* amorphous In-Ga-Zn-O (In:Ga:Zn = 1:4:1), Ga atom (bonded to 4 O; to 5 O without the defect; 2.77 Å from the defect) at interstitial H (charge -1; as H on metal; nearest metals Ga at 1.6 Å, Zn at 2.4 Å, Ga at 2.8 Å, Zn at 2.9 Å and Ga at 3.0 Å): r2SCAN (remark: not checked against measurements; a learned potential made the glass; usually not the lowest form at this charge; without the cell's charged background, about 0.2 eV higher per unit of positive charge; with the core hole its sign may differ) Ga 1s binding energy shift in the initial-state approximation, relative to the Ga mean in the pristine film -0.15 eV, ΔEB(Ga 1s, initial state) with respect to the same site in the defect-free cell -0.02 eV
* HfO₂ (polar orthorhombic, No. 29) doped with Y and Ta on 6.25% and 6.25% of the cation sites respectively, clamped to the polar phase's (001) plane at 0% biaxial strain, in its own lowest orientation, one quasi-random Hf28Y2Ta2O64 cell: HSE06 on r2SCAN+rVV10 geometries (remark: not checked against measurements) HOMO offset relative to the polar Pca2_1 film, with levels aligned at the anions 0.00 eV, conduction band minimum relative to that of the polar Pca21 film (aligned at the anions) 0.00 eV
* Pd atom inserted into amorphous Ta₇₅Si₂₅, relaxed from the largest voids, mean over sites: r2SCAN (remark: a learned potential made the glass) QB(Pd), relaxed site -1.32 e, Bader atomic volume of Pd in the relaxed resting position 18.0 Å3, μ(Pd) at the equilibrium site 0 Bohr magnetons, nearest-neighbor distance of Pd in the relaxed structure 2.40 Å
* extra Mn atom in porous organosilicate glass (SiCOH) with two methyl groups to three Si, charge 0, mean over cells: r2SCAN (remark: the glass is a bond-switching model) Bader charge of Mn in the initial state of the migration 1.20 e, total spin magnetic moment at the initial NEB endpoint 5 Bohr magnetons, nearest-neighbour distance of Mn in the initial state of migration 1.68 Å, strain energy of the glass in the initial state of migration 5.19 eV
* dissociation step O₂(a) → 2 O(a) over Ir(111) with an adlayer of 7.8 CO per nm², 1.03 nm² cell: RPBE//rev-vdW-DF2 (remark: not checked against measurements) surface reaction energy ΔE, each adsorbate in its own cell -1.95 eV
* pristine Ru(0001), band of the skeletal bend at O bonded to Al, C and Ru (mixed with the rock of CH3 bonded to C; the higher in wavenumber of 2 such; one mode per cell) at the reacting site after the step AlMe2(OiPr) → AlMe(OiPr)* + Me*, 1.0 nm² cell: PBEsol (remark: not checked against measurements; the product may have lower forms) IR intensity per cell from the dynamic dipole normal to the surface 1.9 km/mol
* zinc-blende ZnS(110) with one H₂S per top-layer Zn, one in three split into SH and H, with adsorbed ZrCl₄, coverage 0.82 per nm², intact: rev-vdW-DF2//r2SCAN+rVV10 (remark: not checked against measurements; at best metastable, as a reacted form is lower in r2SCAN+rVV10) Ead (negative values indicate attraction to the surface) -0.83 eV
* gaseous Ti(C9H15N2)(C5H5)Cl2 (C9H15N2 has SMILES CC(C)c1cc(C(C)C)[n-]n1), from the crystal with space group P21/c, 12 formula units per primitive cell: rev-vdW-DF2 dipole moment magnitude 4.91 D, mean r(Ti–Cl) 2.272 Å, mean r(Ti–N) 2.029 Å, mean r(Ti–C) 2.374 Å
* SiH₂Cl₂ on iPr-amd-precovered Ni/Si-terminated NiSi(111) (1.3 iPr-amd/nm²), 1.54 nm² cell, iPr-amd: N,N'-diisopropylacetamidinate: rev-vdW-DF2 adsorbate net charge from Bader charge analysis -0.06 e, work function change upon adsorption, ΔΦ 0.28 eV, largest harmonic frequency of the adsorbed species 2216 cm-1
* hydroxylated wurtzite ZnO(101̄0), with 3.0 terminal OH, 3.0 bridging OH and 3.0 H₂O per nm² of surface, C atom (in C4H13N2Si; bonded to 3 H and N; one of 4 alike) of the adsorbed product of the step O-H* + SiH(NMe2)3 → O-SiH(NMe2)2* + HNMe2, coverage 0.75 per nm²: PBEsol ΔSCF on r2SCAN+rVV10 geometries (remark: its lab check passed, but had no case like this; the product may have lower forms) C 1s binding energy (referenced to the vacuum level of the adsorbate-free surface, calibrated to one measured line) 290.30 eV
* amorphous In-Ga-Zn oxide (In:Ga:Zn = 2:3:1), In atom (with a share of the trapped electrons; neighbours O at 2.13, 2.16, 2.41 and 2.50 Å; nearest metal In at 2.92 Å; 2.57 Å from the defect) at interstitial H (charge -1; as a hydroxyl; nearest metals Ga at 2.4 Å, Ga at 2.5 Å, In at 2.6 Å, Ga at 2.7 Å and In at 2.9 Å): r2SCAN (remark: a learned potential made the glass; it may ionize in a larger cell; metals trap two of the electrons, and in HSE06 such forms are almost never as stable as charge +1) increase in s-electron count within the atomic sphere relative to the same atom without the defect 0.22
* a-HfO₂ dosed with 0.8 HBr per nm², starting from the bare surface, recoil ejection of OH from the surface, kick along the outward normal to the group OH as a whole, which has 2 O-Hf bonds to the surface and whose O lies 1.17 Å below the highest atom, 1.19 nm² cell at 0 K, one trajectory after a recoil of 8.44 eV: r2SCAN molecular dynamics (remark: a learned potential made the glass) m(OH) within the atomic spheres at t = 5.62 fs 0.00 Bohr magnetons, m(OH) within the atomic spheres at t = 11.84 fs 0.00 Bohr magnetons, m(OH) within the atomic spheres at t = 17.74 fs 0.00 Bohr magnetons, m(OH) within the atomic spheres at t = 25.74 fs 0.00 Bohr magnetons, m(OH) within the atomic spheres at t = 36.02 fs 0.00 Bohr magnetons, m(OH) within the atomic spheres at t = 47.8 fs 0.42 Bohr magnetons
* amorphous In-Ga-Zn oxide (In:Ga:Zn = 3:1:1), In atom (neighbours O at 2.08, 2.08, 2.10, 2.18 and 2.34 Å; nearest metal Zn at 3.13 Å; 4.15 Å from the defect) at an O vacancy holding one H (charge 0; as H on metal; the missing O was bonded to 2 In and 2 Zn; nearest metals Zn at 1.8 Å, In at 2.1 Å, Zn at 2.5 Å, In at 2.5 Å and Zn at 3.7 Å): HSE06 on r2SCAN geometries (remark: a learned potential made the glass; it may ionize in a larger cell; this form is never the stable one in HSE06) Ns↑ − Ns↓ in the atom's PAW sphere 0.004 electrons, p-orbital spin population in the atom's PAW sphere 0.001 electrons, local d spin magnetization in the PAW sphere 0.000 electrons
* niobium disilicide [P6₂22, hexagonal], vacancy-mediated Zn diffusion, on Si's site, paired with a vacancy of Si: optB86b-vdW on r2SCAN geometries (remark: the same calculation in r2SCAN missed its lab check) Ea for diffusion at constant cv 0.76 eV
* SiCl₂OH adsorbate on Mo₅Si₃(110), Si-terminated: rev-vdW-DF2 shortest adsorbate-to-substrate O–Mo bond distance 2.26 Å, shortest adsorbate-to-substrate Si–Mo bond distance 2.48 Å, O-H bond length of the adsorbed species 0.98 Å, O-Si bond length of the adsorbed species 1.71 Å, Si-Cl bond length of the adsorbed species 2.10 Å
* low-cristobalite SiO₂(101) with 4.9 single silanol groups per square nanometre, reaction O-Co(C5H5)* + HCOOH → O-Co(O2CH)* + CpH (co-reactant's ligand exchange; following O-H* + CoCp2 → O-Co(C5H5)* + CpH; the grafted Co is bonded to one O and one OH of the surface), 1.63 nm² cell: RPBE//r2SCAN+rVV10 (remark: not checked against measurements; its electronic state is in doubt; the reference surface isn't in its lowest form) ΔE_ads before reaction (negative if bound) -0.46 eV, E(separated products) − E(separated reactants) 0.04 eV, reaction energy ΔE, separated reactants → separated products, at the most favorable site found -0.02 eV, reaction energy from separated reactants to adsorbed products, before desorption 0.19 eV
* Si(111), with one H on each top Si atom, then modified (H replaced by I: 2.6 per nm²), recoil ejection of SiI from the surface, kick along the outward normal to the group SiI as a whole, which has 3 Si-Si bonds to the surface and whose Si lies 2.48 Å below the highest atom, 1.15 nm² cell at 0 K: r2SCAN+rVV10 on r2SCAN geometries (remark: the same calculation in r2SCAN missed its lab check on differences between elements' cohesive energies) unrelaxed binding energy of SiI (cost of removal as a neutral unit, all atoms fixed) 6.62 eV
* an O vacancy near the interface of amorphous HfO2 on amorphous InGaZnO4, 1.1 Å into the amorphous HfO2 from interface 1: HSE06 (remark: one site in one model; one charge is only metastable; the defect moves or rebonds away from this site; a lower state of another sort isn't counted; a lower structure may be missing; this method missed its lab check) thermodynamic transition level ε(+2/+1) relative to the valence band maximum of amorphous InGaZnO₄ 6.13 eV, thermodynamic transition level ε(+2/0) relative to the valence band maximum of amorphous InGaZnO₄ 5.08 eV
* InGaZnO₄ (amorphous, low density, 5.53 g/cm³), In atom (bonded to 5 O; 2.97 Å from the defect) at an O vacancy with one H 2.5 Å away (charge -1; as H on metal; the missing O was bonded to 4 In; the metals nearest to the vacant site are In at 1.9 Å, In at 2.0 Å, In at 2.5 Å, In at 2.7 Å and Ga at 3.6 Å): r2SCAN (remark: such values missed their lab check, which had only other elements; a learned potential made the glass; metals trap two of the electrons, and in HSE06 such forms are almost never as stable as charge +1; includes a lasting rearrangement of the glass; the sign means little, as η is near 1) ¹¹⁵In nuclear quadrupole coupling constant (C_Q) -290 MHz, quadrupolar asymmetry 0.99
* reaction W(C6H6)2* + O* → W(C6H6)* + cyclo[CH(O)CHCHCHCHCH]* on W(110): optB88-vdW//rev-vdW-DF2 (remark: the same calculation in rev-vdW-DF2 missed its lab check; only an estimate, as no saddle converged) activation energy Ea (reference: reactants adsorbed separately) 1.37 eV
* gas-phase dissociative electron attachment e⁻ + SbH2(OtBu) → SbH(OtBu)⁻ + H: r2SCAN-D4//ωB97X-D3(BJ) (remark: not checked against measurements) thermodynamic threshold energy at 0 K 1.44 eV
* Hf₀.₅Zr₀.₅O₂ (polar orthorhombic Pca2₁) doped with Tm on 6.25% of the cation sublattice and charge-balanced by vacancies on 1.56% of O sites, stress-free, one quasi-random Hf15Zr15Tm2O63 cell, lowest unconstrained path found for polarization reversal in 32 formula units: r2SCAN+rVV10 (remark: 4f levels left out) volume per cation at the transition state 33.74 Å3, calculated Eg (at the transition state) 4.3 eV
* m-zirconia, complex of Zr-site Al and O-site C, charge 0, spin 1/2, on the O site with 3 Zr at a mean 2.09 Å, about C1 symmetry, nucleus: O with 1 C at 1.45 Å and 3 Zr at 2.15 to 2.29 Å, 1.45 Å from the atom with the most spin: HSE06 (remark: this charge is never the stable one) a_iso(¹⁷O) -8.72 MHz, anisotropic part b of the ¹⁷O hyperfine interaction (A∥ = a_iso + 2b) -13.4 MHz, e²qQ/h for ¹⁷O -6.27 MHz, η_EFG 0.48, Voronoi spin population of the atom 0.084 electrons, Ns↑ − Ns↓ in the atom's PAW sphere 0.001 electrons
* Si vacancy with added 4 H near the interface of SiO2 on the polar faces of 4H-SiC, 0.7 Å into the 4H-SiC from interface 1, the Si face, (0001), of 4H-SiC against SiO2: r2SCAN (remark: one site in one model; one charge is only metastable; the defect moves or rebonds away from this site; includes a wider rearrangement of the stack; its depth differs with its charge; the same calculation in HSE06 missed its lab check) defect level (+4/+3) above EV of 4H-SiC -0.35 eV, defect level (+4/0) above EV of 4H-SiC -1.36 eV
* wurtzite GaN with Sr on 25% of the cation sites and Zr on 25% of the cation sites, stress-free, one quasi-random Ga24Sr12Zr12N48 cell, lowest unconstrained path found for polarization reversal in 48 formula units: HSE06 on r2SCAN+rVV10 geometries calculated Eg (at the transition state) 2.2 eV
* 3C-SiC [F-43m], V on C's site, charge +1, 2 unpaired electrons, V relaxed off the site, like an interstitial beside a vacancy, no free-carrier scattering, 1e20 defects/cm³: HSE06 (partly with r2SCAN force constants) + T-matrix and Boltzmann transport (remark: the same calculation in r2SCAN missed its lab check on dopants that give free carriers; the defect's scattering is probably a little low; leaves out scattering by the defect's spin or reorientation; may not be converged in the phonon mesh) thermal conductivity (lattice part, 200 K) 206 W/(m K), thermal conductivity (lattice part, 400 K) 132 W/(m K), thermal conductivity (lattice part, 600 K) 101 W/(m K)
* Si₃₀C₁₀O₅₅H₃₀ model of organosilicate glass (SiCOH) with a methyl-to-silicon ratio of 1:3, reaction Si-O + HBr → Si-Br + H-O of one molecule with one Si-O bond, at one 1.63 Å bond picked as typical, with the attacked Si bonded to 3 O and 1 C, and the leaving O to 2 Si at an angle of 144° to the bond: r2SCAN+rVV10 (remark: the glass is a bond-switching model) ΔE_ZPE (free gas + empty glass → pre-reactive complex) 0.05 eV
* Ti₂CN [I4₁/amd, tetragonal], Zn in an interstitial position, an ordered alloy: r2SCAN (remark: not checked against measurements) solution energy of Zn relative to bulk Zn 8.02 eV
* Al(Me-amd)(CH3)2 adsorbed on Al/Cu-terminated η2-CuAl(001) (axes b < c < a), Me-amd: N,N'-dimethylacetamidinate: rev-vdW-DF2 shortest adsorbate-to-substrate N–Al bond distance 2.00 Å, shortest adsorbate-to-substrate C–Al bond distance 2.07 Å, maximum Al–C bond distance in the adsorbate 2.49 Å, Al-N bond length of the adsorbed species 1.99 Å, maximum C–N bond distance in the adsorbate 1.56 Å, intra-adsorbate C–C bond length 1.53 Å
* Hf(CH₃)* + H* → Hf* + CH₄* on Hf/N-terminated HfN(100): harmonic transition-state theory on RPBE//rev-vdW-DF2 (remark: the saddle is only one stage's, and another may be higher; a lower minimum lies just before the saddle; DFT didn't follow the whole path) log10 of the forward rate constant in site⁻¹ s⁻¹ at 200 °C and unit coverages 2.4, log10 of the forward rate constant in site⁻¹ s⁻¹ at 300 °C and unit coverages 4.5, log10 of the forward rate constant in site⁻¹ s⁻¹ at 400 °C and unit coverages 5.9
* cadmium telluride [F4̄3m, cubic], in uniaxial strain normal to (100), lateral lattice held: r2SCAN true axial stress σt under 18% tensile strain 7.38 GPa, true axial stress σt under 21% tensile strain 8.24 GPa, true axial stress σt under 24% tensile strain 8.99 GPa
* clean Ge(100)-p(2×2) with buckled dimers, C atom (in C5O5W; bonded to O and W; one of 5 alike) of reacted W(CO)6 (split into C5O5W (on Ge) and CO (on Ge)), coverage 0.78 per nm²: r2SCAN on r2SCAN+rVV10 geometries (remark: other products may be lower) C Bader charge (ground state) 0.80 e, spread of initial-state C 1s binding-energy shifts over like sites (maximum minus minimum) 0.40 eV